Computed values

With DFT (LDA), we obtain for monoclinic HfO<sub>2</sub>, space group P21/c (lattice-matched to the polar phase's (001) plane under -2% biaxial strain, in its own preferred orientation by energy) (remark: not checked against measurements) an energy relative to the polar o-phase (Pca2_1) film of -40.5 meV per formula unit.
With HSE06 on r²SCAN+rVV10 geometries, we obtain for Si-alloyed polar Pca2₁ HfO<sub>2</sub> with Si on 6.25% of cation sites (film constrained in plane to the (001) net of the polar phase, biaxially strained by +1%, own lowest-energy orientation, alloy modeled by one Hf<sub>30</sub>Si<sub>2</sub>O<sub>64</sub> SQS) (remark: not checked against measurements; the polar phase is strongly distorted) an energy relative to the polar o-phase (Pca2_1) film of -1.3 meV per formula unit.